Simulation summary

crystal	space group	case	method	remark	chlorine-35 hyperfine interaction principal value closest to zero [MHz]	principal component of A(³⁵Cl) with the second-largest magnitude [MHz]	³⁵Cl HFC tensor principal component (largest in magnitude) [MHz]
beta-Ga2O3	C2/m	C on O's site next to Cl on O's site, charge 0, spin 1/2, on the O site with 3 Ga at a mean 1.91 Å and the O site with 4 Ga at a mean 2.01 Å, about Cs symmetry, nucleus: Cl with 3 Ga at 2.21 to 2.49 Å, part of the defect, 2.92 Å from the atom with the most spin	HSE06 hybrid DFT	this charge is never the stable one; the isotropic part lacks core polarization; in a test radical the isotropic part was over 25% off the all-electron value	-0.64	-1.07	6.40